## TiSiC2 [P-4m2]
DFT-LDA results
calculated band gap: 0.30 eV